Simulation summary

Within GW (G0W0@PBE), rock-salt MgS in #225 ([110]–[001] shear strain: +4.5%) is found to have a computed minimum direct band gap of 4.976 eV. PtRhCu6 in P-6m2 was studied in MACE-MPA-0 (machine-learned potential), where its V/N equals 12.8 Å^3/atom. Measurements on BaF2 (Fm-3m) find a thermal conductivity of 11.7 W/(m K). Within PBEsol, cubic BaF<sub>2</sub> in #225 is found to have a lowest ω<sub>opt</sub>(Γ) (< 0 if imaginary) of 183.5 cm^-1, an average lattice thermal conductivity at room temperature of 6.704 W/m·K and an isotopically pure lattice thermal conductivity κ<sub>pure</sub> at room temperature, averaged over x, y and z of 6.719 W/m·K. Within r2SCAN, delafossite CuInO<sub>2</sub> in #166 (remark: doubtful: it includes the strain energy of another functional's geometry) is found to have an enthalpy of formation of -1.35 eV atom⁻¹.